1. tetragonal RbOsF₈ (P4/nmm): r2SCAN electron effective mass for density of states calculations 27 m_e, electron effective density of states (Nc) at room temperature 3.5e+21 cm^-3, CB1–CB2 separation within the CBM spin channel 0.00 eV, density-of-states mass m_d* for holes 28 m_e, N_v at room temperature 3.6e+21 cm^-3, energy separation to the next valence band of the same spin 0.00 eV
2. rhombohedral Ba₃Ta₂S₈ (R3̄m): r²SCAN+rVV10 electron effective mass for density of states calculations 2.7 m_e, electron effective density of states (Nc) at room temperature 1.1e+20 cm^-3, spacing of the two lowest CBs 0.27 eV, effective mass of holes 0.88 m_e, density-of-states mass m_d* for holes 1.8 m_e, N_v at room temperature 5.8e+19 cm^-3
3. orthorhombic LiMnIn₂Br₅ (Cmc2₁): r²SCAN+U+rVV10 electron effective mass for density of states calculations 1.3 m_e, electron effective density of states (Nc) at room temperature 3.6e+19 cm^-3, CB1–CB2 separation within the CBM spin channel 0.50 eV, effective mass of holes 0.94 m_e, density-of-states mass m_d* for holes 1.3 m_e, N_v at room temperature 3.5e+19 cm^-3
4. triclinic Cs₂CuI₈ (P1̄): r²SCAN+rVV10 electron effective mass for density of states calculations 4.3 m_e, electron effective density of states (Nc) at room temperature 2.2e+20 cm^-3, CB1–CB2 separation within the CBM spin channel 0.88 eV, effective mass of holes 1.1 m_e, density-of-states mass m_d* for holes 3.9 m_e, N_v at room temperature 1.9e+20 cm^-3
5. Cs3TmY2Te6 (C2/m): r²SCAN+rVV10 electron effective mass for density of states calculations 1.2 m_e, electron effective density of states (Nc) at room temperature 3.3e+19 cm^-3, spacing of the two lowest CBs 0.28 eV, effective mass of holes 0.54 m_e, density-of-states mass m_d* for holes 1.1 m_e, N_v at room temperature 2.9e+19 cm^-3
6. tetragonal NaLiGa₂Se₄ (I4̄): r²SCAN+rVV10 electron effective mass for density of states calculations 0.27 m_e, electron effective density of states (Nc) at room temperature 3.4e+18 cm^-3, spacing of the two lowest CBs 0.88 eV, effective mass of holes 0.80 m_e, density-of-states mass m_d* for holes 0.80 m_e, N_v at room temperature 1.8e+19 cm^-3
7. monoclinic Ba₅Bi₂ (C2/c): r²SCAN+rVV10 electron effective mass for density of states calculations 2.4 m_e, electron effective density of states (Nc) at room temperature 9.5e+19 cm^-3, CB1–CB2 separation within the CBM spin channel 0.00 eV, energy separation to the opposite-spin conduction band minimum 0.03 eV, effective mass of holes 1.3 m_e, density-of-states mass m_d* for holes 1.9 m_e
8. SrP2O6 (P-1): r2SCAN electron effective mass for density of states calculations 0.52 m_e, electron effective density of states (Nc) at room temperature 9.4e+18 cm^-3, spacing of the two lowest CBs 1.83 eV, effective mass of holes 5.0 m_e, density-of-states mass m_d* for holes 5.7 m_e, N_v at room temperature 3.4e+20 cm^-3